DFT results

With DFT (PBEsol), we obtain for ZnSnSe2 in Pm a mean distance from Zn to its 4 nearest neighbours of 2.478 Å.
Calculations on monoclinic MgZnCd$_2$O$_4$ in Cm, monoclinic ((1+1) SL) with DFT (PBE) yield a mean distance from Zn to its 4 nearest neighbours of 2.027 Å and a mean distance from Mg to its 4 nearest neighbours of 2.015 Å.